Calculations on Cs8K4LiAg5BiTa5Te24 in F222 with r2SCAN+rVV10 yield a formation energy from the elements of -0.76 eV atom⁻¹. With r2SCAN, we obtain for NaSr3CrRu2ReO16 in P-4m2, no. 115 a formation energy from the elements of -2.01 eV atom⁻¹. With r2SCAN, we obtain for Sc2GeAs in R-3m a formation energy from the elements of -1.12 eV atom⁻¹. With r2SCAN, we obtain for Zn2Sn3Ta2O13 in P-1 a formation energy from the elements of -2.21 eV atom⁻¹. With r2SCAN, we obtain for Co3PtN in Pm-3m, no. 221 a formation energy from the elements of -0.04 eV atom⁻¹. With r2SCAN+rVV10, we obtain for Dy4TeSe5 in Fdd2, no. 43 a formation energy from the elements of -2.10 eV atom⁻¹. With r2SCAN+rVV10, we obtain for ZnPtSe2 in P42/mmc, no. 131 a formation energy from the elements of -0.49 eV atom⁻¹. Calculations on WMo2GaSi5 in C2, no. 5 with r2SCAN yield a formation energy from the elements of -0.34 eV atom⁻¹. With PBEsol, we obtain for Sc6Mg6ReAu11Sn12 in Pm, no. 6 a formation energy from the elements of -0.54 eV atom⁻¹. Calculations on MgZnS2 in P3m1, no. 156 with HSE06 yield a formation energy from the elements of -1.19 eV atom⁻¹. With r2SCAN, we obtain for MgNbOsIr in F-43m, no. 216 a formation energy from the elements of -0.44 eV atom⁻¹. With r2SCAN+rVV10, we obtain for Rb15Ga(BF4)Br12Cl3 in R3m, no. 160 a formation energy from the elements of -2.15 eV atom⁻¹. Calculations on Nb11Mo6ReO48 in P1 with HSE06 yield a formation energy from the elements of -2.36 eV atom⁻¹. With r2SCAN, we obtain for Au2Cd in Cmcm, no. 63 a formation energy from the elements of -0.17 eV atom⁻¹. Calculations on ScCoAl in Pnma, no. 62 with PBEsol yield a formation energy from the elements of -0.52 eV atom⁻¹. With r2SCAN, we obtain for LiIn5Se8 in R-3m, no. 166 a formation energy from the elements of -0.77 eV atom⁻¹.